Calculated properties

crystal & space group & case & measured & functional & calculated direct gap E$_g$,dir [eV] \\
\hline
Bi1 I6 In1 K2 & R3 & - & - & r²SCAN & 1.433 \\
full-Heusler VFe$_2$Al & - & +1% (001) biaxial strain & - & r²SCAN & 0.461 \\
P$_2$TeSe$_8$ & #12 & - & - & HSE06+D3 & 0.885 \\
TlC$_4$O$_2$F$_2$ & #2 & uniaxial strain ∥ [010]: +0.75% & - & B3PW91 & 4.430 \\
Sc2Si4O11 & P-1 & at 6 GPa & - & r²SCAN+rVV10 & 4.630 \\
ordered BeSn$_{0.5}$Ge$_{0.5}$P$_{0.5}$As$_{1.5}$ & #1 & - & - & N12 & 1.056 \\
C$_{18}$H$_{10}$Se$_4$ & #2 & - & - & r²SCAN+D3(BJ) & 0.832 \\
AgAlO$_2$ & #194 & - & - & PBEsol+D3 & 2.652 \\
NaBiTi$_2$O$_6$ & #146 & under biaxial strain of +2.4% in the (0001) plane, other dimensions fixed & unstrained Na0.5Bi0.5TiO3 (alloy, R3c): optical gap 3.03 eV (ceramic, direct-gap Tauc plot, UV-visible Tauc plot) & GGA-PBEsol & 2.826 \\
C$_2$N$_2$O$_6$S$_2$ & #15 & - & - & DFT-LDA & 3.762 \\
CSe$_2$ & #136 & - & - & r²SCAN+rVV10 & 2.633 \\
BaSc2Se4O12 & P-1 & - & - & HSE & 5.732 \\